Computed values

formula; space group; case; functional; B_0 [GPa]
AuCoS2; R-3m; -; r2SCAN; 117
In2Ga2PSb3; R-3m; -; SevenNet-0 (machine-learned potential); 47
ZrNi3Ge4; Pm; -; MACE-MPA-0 (machine-learned potential); 108
Ba4Pd; Pm-3m; -; MACE-MPA-0 (machine-learned potential); 15
Ba4Al6O12Se; I-43m; -; MACE-MPA-0 (machine-learned potential); 71
RhCu2Al4; Cmmm; -; HSEsol; 142
RbK4CuAs2; R-3m; at the lattice parameters of RbK4CuSb2; PBEsol; 8
Ru4Zn3Sn; I4/mmm; -; SevenNet-0 (machine-learned potential); 176
Be4HgTe5; I-4m2; -; PET-OMat-S+D3(BJ) (machine-learned potential); 57
NiSn4; P3_121; at the lattice parameters of IrSn4; PBEsol; 63
MgIn2HfO6; R-3; at the lattice parameters of MgLa2HfO6; r2SCAN; 98
CoNi2Ga3; P4/mmm; -; SevenNet-0 (machine-learned potential); 158
LiZrPd2; P6_3/mmc; -; PET-OMAD-S (machine-learned potential); 120
YbCl2 (ytterbium dichloride); Pnnm; at the lattice parameters of YbBr2; r2SCAN; 16
Ca5Bi2OSe; P4/mmm; -; SG4; 48
BeCdO2; I-42d; -; PBEsol; 150
C3H5I5NNb; Pna2_1; -; PET-MAD-S 1.6+D3(BJ) (machine-learned potential); 9
HfPt8; I4/mmm; -; GFN1-xTB (tight binding); 152
Ca2RuPdZn; Imm2; -; PET-OMat-S (machine-learned potential); 66
NiPtCo6; P4/nmm; -; EAM (force field); 183
Mg3RuPd2Pb3; P-62m; -; PET-OMAD-S (machine-learned potential); 86
Lu2AsO2; I4/mmm; -; PBEsol; 86
Ga2TaSbO8; Cmmm; at 6 GPa; r2SCAN; 254
InGa6Sb3As4; R3m; -; SevenNet-l3i5 (machine-learned potential); 46